Computed values

formula & space group & theory & formation energy per atom [eV/atom] \\
\hline
AuAg$_{2}$ & P$\bar{3}$m1 & PBE & -0.03 \\